First-principles data

compound & symmetry & theory & remark & mean atomic volume [Å³/atom] \\
\hline
C$_2$Si$_5$ & Imma & GFN1-xTB (tight binding) & - & 20.0 \\
HfGeSi2O8 & Pmmm & PET-OMat-S (machine-learned potential) & - & 9.8 \\
As$_2$Cl$_2$PtZr & P2/m & PBE+D3(BJ) & - & 21.3 \\
C$_5$Ge$_2$Si$_5$ & Cm & r²SCAN & doubtful & 13.8 \\